Simulation summary

N vacancy with added H near the interface of Si<sub>3</sub>N<sub>4</sub> on the polar faces of GaN, Ga-face (0001) GaN/a-Si<sub>3</sub>N<sub>4</sub> interface 1, 1.5 Å into the Si<sub>3</sub>N<sub>4</sub>
functional: hybrid DFT (HSE06)
remark: one site in one model; a metastable level; the passivant doesn't stay bonded at the defect; the defect moves or rebonds away from this site; this method missed its lab check
transition level above valence band of GaN (+2/+1): 2.25 eV